Calculated properties

Compound  System  Functional  Remark  Result
reaction Al(C2H5)3* + ScCp2Cl* → Al(C2H5)3Cl* + ScCp2* on Al/Sc-terminated Al3Sc(111)  -  optB88-vdW//rev-vdW-DF2  the same calculation in rev-vdW-DF2 missed its lab check  energy barrier measured from the isolated adsorbed reactants 0.73 eV
amorphous In-Zn mixed oxide with a molar In-to-Zn ratio of 1:3  O atom (bonded to 4 Zn; 3.80 Å from the defect) at interstitial H (charge -1; as a hydroxyl; nearest metals Zn at 2.0 Å, Zn at 2.2 Å, Zn at 2.6 Å, In at 2.6 Å and Zn at 2.7 Å)  DFT-r2SCAN  not checked against measurements; a learned potential made the glass; it may ionize in a larger cell; metals trap two of the electrons, and in HSE06 such forms are almost never as stable as charge +1; without the cell's charged background, about 0.2 eV higher per unit of positive charge; with the core hole its sign may differ  initial-state chemical shift of the O 1s binding energy from its mean in the defect-free film -0.01 eV; initial-state oxygen 1s core-electron binding energy minus that of the same atom without the defect -0.01 eV
a shorted capacitor of tetragonal (P4mm) PbTiO3 (001) between Pt(001) electrodes  16 cation planes thick, ending in TiO2 below and PbO above, fcc Pt strained to fit the film, abrupt single-domain model, polarized toward the top interface  r2SCAN+rVV10  not checked against measurements  out-of-plane polarization at the film center normalized to the bulk value 101 %
Ge replacing one S atom in isolated 1L puckered GeS  -  r2SCAN+rVV10 + spin-orbit coupling  the same atoms are lower as another defect; such values missed their lab check  (+1/0) charge transition level above the VBM -0.08 eV; (+1/0) charge transition level below the CBM 2.03 eV; position of the +1/0 defect transition level relative to E_vac -5.41 eV; (0/−1) charge transition level above the VBM 1.40 eV; (0/−1) charge transition level below the CBM 0.55 eV; position of the 0/-1 defect transition level relative to E_vac -3.93 eV
short-circuited Au/KNbO₃/Au heterostructure (tetragonal P4mm film, all layers (001)-oriented)  17 cation planes thick, ending in NbO2, fcc Au strained to fit the film, abrupt single-domain model  r2SCAN+rVV10  not checked against measurements  lowest eigenvalue of the in-plane strain tensor of the electrode matched to the film (tension positive) -3.5 %; maximum in-plane principal strain applied to the electrode to match the film (positive for tension) -3.5 %
the gas-phase dissociative electron attachment e⁻ + LaHCl2 → LaCl2 + H⁻  -  B2GP-PLYP-D3(BJ)//ωB97X-D3(BJ)  not checked against measurements  thermochemical reaction threshold ΔE(0 K) 2.22 eV
the reaction BO* → B* + O* on Si-terminated TaSi2(10-12)  -  harmonic transition-state theory on rev-vdW-DF2  this method missed its lab check on barriers  log10(k1/s⁻¹), forward step, T = 200 °C 5.2; log10(k1/s⁻¹), forward step, T = 300 °C 6.5; log10(k1/s⁻¹), forward step, T = 400 °C 7.4
atomic O adsorbed on bare α-Al2O3(0001)  coverage 0.73 per nm²  RPA@PBEsol//r2SCAN+rVV10  not checked against measurements  adsorption energy E_ads (negative = exothermic) -1.72 eV
*SiCl₂OH → *SiCl₂ + *OH on the Si-terminated (112) facet of tetragonal-phase WSi₂  -  RPBE//rev-vdW-DF2  no saddle, as the path falls straight to the products; the top lies below the separated reactants or products  peak energy of the proposed reaction pathway with respect to the adsorbed reactant -0.04 eV
a-SiO₂ (4.1 OH/nm²)  reaction [C2F3O2]* + Ru(tmm)(CO)3 → [C2F3O2]Ru(tmm)(CO)2* + CO (Ru(tmm)(CO)3 = tricarbonyl(trimethylenemethane)ruthenium) at a full inhibitor layer of CF3COOH (bound by CF3COOH + OH* → C2O2F3* + H2O; 3.4 per nm²), less one molecule per cell,, cell footprint 1.45 nm²  r2SCAN+rVV10  not checked against measurements; an unconfirmed saddle; one patch of a glass that a learned potential made; the slab has a lower form  transition-state level, with the zero of energy at the separated reactants 1.19 eV; Ea from the adsorbed state 1.85 eV
pair of neutral Ge and Ba atoms in vacuum  energy: CM frame, scattering: classical, potential: repulsive part, state: lowest found  scalar-relativistic Hartree-Fock  not checked against measurements  elastic momentum-transfer cross section Qm at 100 eV 5.22 Å²; elastic momentum-transfer cross section Qm at 300 eV 3.16 Å²; elastic momentum-transfer cross section Qm at 1000 eV 1.73 Å²; elastic momentum-transfer cross section Qm at 3000 eV 0.904 Å²
amorphous In-Zn mixed oxide with a molar In-to-Zn ratio of 1:2  In atom (neighbours O at 2.06, 2.08, 2.14, 2.22 and 2.25 Å; nearest metal Zn at 2.97 Å; 4.18 Å from the defect) at an O vacancy (charge +1; the missing O was bonded to 1 In and 2 Zn; nearest metals Zn at 1.9 Å, Zn at 1.9 Å, In at 2.1 Å, Zn at 3.3 Å and Zn at 3.4 Å)  DFT-r2SCAN  not checked against measurements; a learned potential made the glass; this method's Ga and In couplings were 30 to 70% too small in two measured radicals; the isotropic part lacks core polarization; this form is never the stable one in HSE06  Fermi contact term for ¹¹⁵In 16.5 MHz; ¹¹⁵In hyperfine coupling tensor principal component (smallest in magnitude) 15.9 MHz; A_mid(¹¹⁵In) (hyperfine principal value of intermediate magnitude) 16.2 MHz; ¹¹⁵In A-tensor principal value (largest by absolute value) 17.2 MHz